DFT results

An Al_Fe center in Ta₄FeCu (space group P4/mcc) (1 in every 4 substituted) was studied in DFT-PBEsol, where its density of electronic states g(E) within roughly 0.4 eV on either side of the Fermi level equals 0.971 states/eV per atom.